Simulation summary

formula, space group, case, functional, remark, harmonic mean of the directional hole effective masses [mₑ]
PbAg2S2, I41/amd, -, PBEsol, -, 0.257
KLaZr2O6, #38, -, r2SCAN, -, 1.423
β-cristobalite SiO2, #122, +6.75% shear strain between [100] and [001], GLLB-SC, doubtful, 2.312
SnGe3Se2Te2, #160, -, N12, -, 0.228